formula; space group; system; theory; remark; result
MgCd4S5; I-4m2; neutral S vacancy (site 2 of 3), 30-atom cell, from the pure elements; SevenNet-l3i5 (machine-learned potential); -; E_f 2.8 eV
intermetallic Co4PtNi2 (11-20) surface; R3m; 6.4 Å thick layer; DFT-PBEsol; doubtful: the cell isn't fully relaxed; "density of electronic states g(E) within roughly 0.2 eV on either side of the Fermi level 1.195 states/eV per atom; DOS spin polarization near EF -73.76 %; max. atomic spin moment ms 1.980 μ_B"